Simulation summary

Calculations on tetragonal GaMnHf (I4mm, no. 107) with PBEsol (remark: without LO-TO splitting) yield a maximum zone-center phonon frequency (no LO-TO splitting) of 240 cm-1.
With PBEsol, we obtain for tetragonal Rb2CsAsO4 (I-42m, no. 121) a volume per atom of 21.7 Å3/atom.
With PBEsol, we obtain for HfAsO4F (C2/m) a volume per atom of 12.7 Å3/atom.
Calculations on In2CuAu3Sn3 (P3m1) with r2SCAN+rVV10 (remark: doubtful) yield an average DOS within approximately ±0.2 eV of the Fermi level of 0.283 states/eV per atom.